Simulation summary

reaction Si(CH₃)(NH₂)₂-NHSiH₃ + HF + HCl (aq, Si-N cleavage, SiCN cluster model), associative route in 1 M pre-associated etchant with 3 extra explicit solvent waters by r²SCAN-D4/SMD//B3LYP-D4 (remark: this method missed its lab check; the change with temperature is unreliable; probably overstates the barrier, as another protonated group would leave first; ωB97M-V's Si-N barriers are far below those from measured etch rates) → common logarithm of the transition-state theory (TST) rate per bond per second with 1 molar pre-associated etchant at 80 °C 5.7
hydroxylated α-cristobalite SiO₂(101) (single silanols, 4.9 OH/nm²), band of the O-H stretch of hydrogen-bonded OH bonded to Ta (one mode per cell) at the reacting site after the step Ta-O-H* + HfCl4 → Ta-O-HfCl3* + HCl (earlier: TaCl5 binds at O-H and loses Cl as HCl, then H2O replaces the grafted group's Cl with OH, releasing HCl (four times)), slab model with a cell area of 1.6 nm² by r²SCAN+rVV10 (remark: not checked against measurements; the product may have lower forms) → surface-normal component of the infrared intensity per cell 110 km/mol
Si₂H₆(ads) → SiH₃SiH₂(ads) + H(ads) on Si-terminated NbSi₂(101̄2), N(CH₃)₂-precovered at 3.9 nm⁻², periodic surface cell of 1.53 square nanometres by r²SCAN+rVV10//rev-vdW-DF2 (remark: the same calculation in rev-vdW-DF2 missed its lab check on clean surfaces' barriers; the layer rearranges into a higher form than its reference, and a lower one may exist; an adsorbed state may be short-lived) → energy barrier for the surface reaction from the adsorbed initial state 0.00 eV
nitrided SiO₂ on the 4H-SiC{0001} faces, Si atom (bonded to 3 O at 1.61 to 1.63 Å and 1 Si at 2.36 Å; 1.2 Å from the defect's centre; 4.2 Å into the amorphous SiO2 from the interface at the C face (000-1) of 4H-SiC) at an O vacancy (charge 0; 3.4 Å into the amorphous SiO2 from the interface at the C face (000-1) of 4H-SiC) in a stack by r²SCAN ΔSCF on HSE06 geometries (remark: atoms' shifts narrowly missed their lab check; one small model of the interface; the frozen core made Si's shifts 12% too large in test molecules; includes this model's interface dipole) → Si 2p core-level shift relative to the mean binding energy inside defect-free 4H-SiC 1.77 eV